Simulation summary

Within r2SCAN on r2SCAN+rVV10 geometries, a Cl atom (in Cl2P; bonded to P, and to Hf of the surface; one of 2 alike) of reacted PCl3 (split into Cl2P (on Hf and O) and Cl (on Hf)) on pristine (-111) facet of m-HfO2 (coverage 0.76 per nm²) (remark: other products may be lower) is found to have a ground-state Bader charge of Cl of -0.51 e, a Bader charge of Cl with the core hole (hole charge included) of 0.09 e, a number of electrons gained by the adsorbate on core-hole formation from Bader analysis, which overestimates the charge transfer of 0.23 and an initial-state Cl 2p3/2 CLS range over like atoms (max − min) of 0.14 eV.